{"formula": "Al7Sb3Te7", "sg": "R3", "xc": "HSE06 hybrid DFT", "calculated E_g [eV]": 2.42}
{"formula": "Sc2In(AsO4)3", "sg": "Imma, No. 74", "case": "(010) face", "xc": "r2SCAN meta-GGA", "surface energy [J/m²]": 0.65}
{"formula": "ZrTaRu2", "sg": "Fm-3m, No. 225", "case": "(331) face", "xc": "r2SCAN+rVV10", "surface energy [J/m²]": 2.49}
{"formula": "Be4AlC2N", "sg": "P3m1", "xc": "r2SCAN meta-GGA", "magnetization M [μB per atom]": 0.00}
{"formula": "LiBaGaN2", "sg": "P21/c, No. 14", "xc": "r2SCAN+U ΔSCF, scaled to measurement", "estimated position of the lowest-energy 4f–5d absorption of trivalent cerium [eV]": 2.14}
{"formula": "Mn6TiO8", "sg": "Fm-3m, No. 225", "xc": "r2SCAN meta-GGA", "enthalpy of formation [eV/atom]": -2.15}
{"formula": "HgBeF4", "sg": "I41/a, No. 88", "xc": "derived from HSE06, and from the study of self-trapping (r2SCAN, with the carrier's self-interaction removed), with any spin-orbit correction", "calculated energy gap, corrected for any spin-orbit coupling, minus the depth of the self-trapped hole (STH) state measured from the VBM [eV]": 1.19}
{"formula": "CsMg4P3", "sg": "P4/mmm", "case": "(001) surface", "xc": "r2SCAN meta-GGA", "valence band maximum below the vacuum level [eV]": 2.54}
{"formula": "NaBa2La5Zn16Al8", "sg": "Pmmm, No. 47", "xc": "r2SCAN+rVV10", "B_0 [GPa]": 58}
{"formula": "Cs2SnF4", "sg": "Fmm2", "xc": "r2SCAN meta-GGA", "volume [Å³/atom]": 25.2}
{"formula": "MoC", "sg": "P42mc, No. 105", "xc": "r2SCAN meta-GGA", "volume [Å³/atom]": 10.3}
{"formula": "Ga2SbP", "sg": "I-42d, No. 122", "xc": "r2SCAN+rVV10", "enthalpy of formation [eV/atom]": -0.33}